Crystal	Symmetry	System	Functional	Remark	Result
ordered W0.5Mo0.5Te2	#187	neutral tellurium-on-tungsten antisite (Te_W), 24 atoms/cell	HSEsol	doubtful	total spin moment per cell 0.500 μB; maximum local spin moment 0.066 μB
ordered Sn0.5Ge0.5O2	#31	neutral germanium vacancy (V_Ge), 24 atoms/cell	DFT (r2SCAN)	-	total spin moment per cell 4 μB; maximum local spin moment 0.656 μB
W2Se3Te	P3m1	Ta substituting for W (next to 6 Se), 1 in 8	PBE+D3(BJ)	-	computed width of the largest electronic gap close to EF 0.594 eV; computed energy gap between occupied and unoccupied states 0.000 eV
ordered Hf0.25Ti0.25Zr0.5O2	#121	-	DFT (PBEsol)	-	computed width of the largest electronic gap close to EF 3.415 eV; computed energy gap between occupied and unoccupied states 3.415 eV
ZnCd2WN4	#7	-	DFT (PBEsol)	-	average volume per atom 14.1 Å³/atom
CaGa2As2	R-3m	(11-20) surface, 8.1 Å film	PW91	-	IP 3.78 eV
CoNi2Si6(11-20)	#164	slab thickness = 7.6 Å	DFT (PBE)	-	DOS within ~0.2 eV of EF 0.282 states/eV per atom
pyrite-type palladium diselenide	-	iridium-for-palladium substitution (Ir_Pd), 1 out of 8	DFT (PBE)	-	DOS within ~0.4 eV of EF 0.567 states/eV per atom
beta-brass (CuZn)	-	(110) slab, slab thickness = 10.3 Å	DFT (PBEsol)	-	mean NN distance 2.503 Å; distance between the top and bottom atomic planes of the slab 8.436 Å; shortest interatomic distance 2.474 Å
WC-type niobium(III) nitride(11-20)	#187	slab thickness = 7.4 Å	DFT-LDA	doubtful: it includes the strain energy of another functional's geometry	E_surf 3.32 J m-2
ordered CdS0.5Se0.5	#156	copper-for-cadmium substitution (Cu_Cd) (next to 1 S and 3 Se), 1 out of 18	DFT (PBEsol)	doubtful	total spin moment per cell 0.500 μB; maximum local spin moment 0.151 μB
WMo3SeTe7	P3m1	neutral Te vacancy (site 7 of 7), 36-atom cell, from the pure elements	r²SCAN+rVV10	-	E_f 2.84 eV
dicalcium cuprate(010)	#71	slab thickness = 5.7 Å	revPBE	doubtful: it includes the strain energy of another functional's geometry	E_surf 1.15 J m-2
tungsten(IV) sulfide	#194	2D sheet, 1-layer	PBE+D3(BJ)	-	directionally averaged hole effective mass (harmonic mean) 0.416 m₀
Hf2Au(001)	#139	slab thickness = 11.7 Å	DFT (PBE)	-	DOS within ~0.2 eV of EF 1.480 states/eV per atom
tantalum disulphide	-	2D sheet	DFT (PBEsol)	-	electron work function 5.97 eV